Ta2O5 (ditantalum pentoxide) [C2/m] (C2 before optimization) was studied in DFT-PBE (remark: doubtful: it includes the strain energy of another functional's geometry), where its ΔE relative to C2/m equals -0.07 meV atom⁻¹.
Within DFT-PBE, ilmenite CdSnO3 [R-3] is found to have a ΔE relative to C2/m of -85.20 meV atom⁻¹.
Within BLYP, monoclinic HfO2 [P21/c] (remark: doubtful: it includes the strain energy of another functional's geometry) is found to have a ΔE relative to C2/m of -5.49 meV atom⁻¹.
wolframite-type indium orthovanadate [P2/c] was studied in DFT-PBEsol, where its ΔE relative to C2/m equals 19.36 meV atom⁻¹.
Al2O3 (aluminum(III) oxide) [R-3] was studied in rigid-ion Morse (force field), where its ΔE relative to C2/m equals 78.46 meV atom⁻¹.
BiSe2 [Pa-3] was studied in DFT-PBE (remark: doubtful: it includes the strain energy of another functional's geometry), where its ΔE relative to C2/m equals 177.4 meV atom⁻¹.
VO2 (vanadium(IV) oxide) [Fm-3m] was studied in SCAN (remark: doubtful: it includes the strain energy of another functional's geometry), where its ΔE relative to C2/m equals 312.8 meV atom⁻¹.
Within MACE-MPA-0+D3(BJ) (machine-learned potential), ordered Hf0.5Zr0.5O2 [Cmmm] is found to have a ΔE relative to C2/m of -4.32 meV atom⁻¹.
ε-InSe [P-6m2] was studied in DFT (LDA) (remark: doubtful: it includes the strain energy of another functional's geometry), where its ΔE relative to C2/m equals -0.07 meV atom⁻¹.
Ta2S5 [Pbam] was studied in DFT-r2SCAN, where its ΔE relative to C2/m equals -3.72 meV atom⁻¹.
Within DFT-PBE, ordered PbS0.5Se0.5 [P4/mmm] is found to have a ΔE relative to C2/m of 6.57 meV atom⁻¹.
Within DFT-PBE, BiI [Fm-3m] (remark: doubtful: it includes the strain energy of another functional's geometry) is found to have a ΔE relative to C2/m of 568.3 meV atom⁻¹.
Within SevenNet-l3i5 (machine-learned potential), SrRuO3 (monostrontium ruthenate) [Imma] is found to have a ΔE relative to C2/m of -27.66 meV atom⁻¹.
beta-PdBi2 was studied in PET-OMAD-S (machine-learned potential) (remark: doubtful: it includes the strain energy of another functional's geometry), where its ΔE relative to C2/m equals 34.41 meV atom⁻¹.
ordered Mg0.75Zn0.25O [Pm-3m] was studied in revPBE+D3 (remark: doubtful: it includes the strain energy of another functional's geometry), where its ΔE relative to C2/m equals 1.22 meV atom⁻¹.
Within DFT-PBE, NbO2 (niobium(IV) oxide) [I41/amd] (remark: doubtful: it includes the strain energy of another functional's geometry) is found to have a ΔE relative to C2/m of 16.61 meV atom⁻¹.
Within DFT-PBE, ordered Zr0.5Ti0.5C [R-3m] (remark: doubtful: it includes the strain energy of another functional's geometry) is found to have a ΔE relative to C2/m of -14.16 meV atom⁻¹.
Within DFT-r2SCAN, hexagonal Gd2O3 [P-3m1] (remark: doubtful: it includes the strain energy of another functional's geometry) is found to have a ΔE relative to C2/m of 10.32 meV atom⁻¹.
cubic double perovskite TaBiBa2O6 was studied in BLYP, where its ΔE relative to C2/m equals 20.04 meV atom⁻¹.
Within PET-OMAD-S (machine-learned potential), TiNbN2 [P4/mmm] is found to have a ΔE relative to C2/m of 20.49 meV atom⁻¹.
NbAs2 [Pa-3] was studied in PET-MAD-S 1.6 (machine-learned potential), where its ΔE relative to C2/m equals 636.7 meV atom⁻¹.
khatyrkite (CuAl2) was studied in PET-MAD-S 1.6 (machine-learned potential), where its ΔE relative to C2/m equals -85.81 meV atom⁻¹.
Within LAK, LiNbO3-type ZnTiO3 [R3c] (remark: doubtful: it includes the strain energy of another functional's geometry) is found to have a ΔE relative to C2/m of -69.31 meV atom⁻¹.
α-Ga2O3 [R-3c] was studied in r²SCAN+D3(BJ) (remark: doubtful: it includes the strain energy of another functional's geometry), where its ΔE relative to C2/m equals -36.17 meV atom⁻¹.